First-principles data

Crystal; Space group; System; Functional; Remark; Result
amorphous In-Ga-Zn-O (In:Ga:Zn = 1:4:1); -; "Ga atom (bonded to 5 O; 2.38 Å from the defect) (the lower in coupling of 2 such) at interstitial H (charge +1; as a hydroxyl; nearest metals Ga at 2.4 Å, Ga at 2.4 Å, Zn at 2.4 Å, Ga at 2.8 Å and Zn at 3.1 Å)"; LAK on r2SCAN geometries; "such values missed their lab check; a learned potential made the glass"; quadrupole coupling C_Q of ⁷¹Ga -8.6 MHz
octafluorocyclobutane adsorbed on α-cristobalite SiO2(101) with 4.9 F per nm²; -; coverage 0.61 per nm², intact; r2SCAN+rVV10; -; "shortest nonbonded distance from adsorbate F to surface Si 3.27 Å; largest change in C-F bond length on adsorption 0.016 Å"
nitrogen incorporated in place of oxygen in an amorphous In-Zn-O network (In-to-Zn ratio of 1 to 2); -; EF at the CBM, chemical potentials referenced to ½N2 and ½O2; HISS; "a learned potential made the glass; not checked against measurements, and a related check on crystals missed"; standard deviation over sites of the formation energy (charge +1) 0.50 eV
zinc-blende GeSi; F-43m; Cr on Ge's site, ordered model, charge -1, 3 unpaired electrons, no free-carrier scattering, 1e20 defects/cm³; PBEsol (partly with r2SCAN force constants) + T-matrix and Boltzmann transport; "the same calculation in r2SCAN missed its lab check on dopants that give free carriers; leaves out scattering by the defect's spin or reorientation; rough, as its electronic state depends on the k-points; the real, disordered material conducts heat much less well"; "mean phonon-defect scattering rate from the mass change alone (0.5 THz) 0.00096 ns⁻¹; mean phonon-defect scattering rate from the mass change alone (1 THz) 0.016 ns⁻¹; mean phonon-defect scattering rate from the mass change alone (1.5 THz) 0.097 ns⁻¹; mean phonon-defect scattering rate from the mass change alone (2 THz) 0.48 ns⁻¹; mean phonon-defect scattering rate from the mass change alone (3 THz) 7.0 ns⁻¹; mean phonon-defect scattering rate from the mass change alone (4 THz) 12 ns⁻¹"
MgO; Fm-3m; Na on Mg's site next to Ti on Mg's site, charge -1, spin 1, about C2v symmetry, nucleus: Ti with 6 O at 2.13 to 2.20 Å, part of the defect and with the most spin; DD-PBE0 on HSE06 geometries; -; net spin on the atom (in its Voronoi cell) 1.693 electrons
NbB2; P6/mmm; Sc migration by the vacancy mechanism, on Nb's site, paired with a vacancy of Nb; DFT (r2SCAN); -; "Bader charge of Sc (at the transition state) 1.55 e; magnetic moment of Sc (at the transition state) 0 μB; relaxation volume (at the transition state) 3.8 Å³; shortest Sc-B distance (at the transition state) 2.42 Å; shortest Sc-Nb distance (at the transition state) 3.08 Å"
β-silicon nitride; -; sulfur replacing nitrogen (SN), N site at Wyckoff 2c (3-fold axis), q = -1, without phonon–carrier scattering, defect density 1e20 cm⁻³; r2SCAN + T-matrix and Boltzmann transport; "this method missed its lab check on dopants that give free carriers; the defect's scattering is probably a little low; this method makes the pure crystal's conductivity far too high"; "mean phonon-defect scattering rate (2 THz) 0.58 ns⁻¹; mean phonon-defect scattering rate (3 THz) 7.7 ns⁻¹; mean phonon-defect scattering rate (4 THz) 12 ns⁻¹; mean phonon-defect scattering rate (6 THz) 180 ns⁻¹; mean phonon-defect scattering rate (8 THz) 170 ns⁻¹; mean phonon-defect scattering rate (12 THz) 140 ns⁻¹"
bare TiN(100) surface; -; "I atom (in I3Si; bonded to Si, and to Ti of the surface; one of 2 alike) of reacted SiI4 (split into I3Si (on Ti) and I (on Ti)), adsorbed at an areal density of 0.86/nm²"; r2SCAN+rVV10; other products may be lower; "bond length I-Si 2.58 Å; bond length I-Ti (to the surface) 3.02 Å; height above the adsorbate-free surface's top heavy atom 2.9 Å"
gaseous W(CO)5(SMe2); -; name: pentacarbonyl(dimethyl sulfide)tungsten; binary-encounter-Bethe (BEB) theory on G0W0 levels//ωB97X-D3(BJ); not checked against measurements; "electron-impact ionization rate coefficient (Maxwellian electrons, kT = 2 eV) 1.7e-15 m³/s; electron-impact ionization rate coefficient (Maxwellian electrons, kT = 3 eV) 9.4e-15 m³/s; electron-impact ionization rate coefficient (Maxwellian electrons, kT = 5 eV) 4.8e-14 m³/s; electron-impact ionization rate coefficient (Maxwellian electrons, kT = 10 eV) 2.2e-13 m³/s"
monolayer H-WTe2 on a polar CuInP2S6 monolayer; -; √3×√3 on 1×1 cells, rotated by 30°, the polar layer strained to fit, as the polar layer's dipole switches from away from H-WTe2 to toward it; HSE06-D3(BJ) on r2SCAN+rVV10 geometries; not checked against measurements; change in the electrostatic potential step (vacuum above minus below) 1.091 V
corundum (alumina); -; tungsten replacing aluminum (WAl), net magnetization 0 μB (q = -3), 1 μB (q = -4); DD-r2SCAN; "one charge is never the lowest (negative U); a lower electronic state was found; an unsure charge correction; one vibration describes it poorly; a lower state was found; such barriers missed their lab check, and real ones can be far lower"; classical capture barrier from the configuration-coordinate curves (electron capture at charge -3) 0.58 eV
gas-phase abstraction Ru(C6H6)(chd) + F → Ru(cyclo[CH2CHCHCHCHCH])(C6H6) + HF; -; chd: 1,3-cyclohexadiene; ωB97M-V//ωB97X-D3(BJ); this method missed its lab check on transition metals' reaction enthalpies; "reaction enthalpy at 298 K -207.6 kJ/mol; Gibbs energy of reaction at 100 °C and 1 bar -215.7 kJ/mol; Gibbs energy of reaction at 200 °C and 1 bar -218.0 kJ/mol; Gibbs energy of reaction at 300 °C and 1 bar -220.4 kJ/mol; Gibbs energy of reaction at 400 °C and 1 bar -222.7 kJ/mol"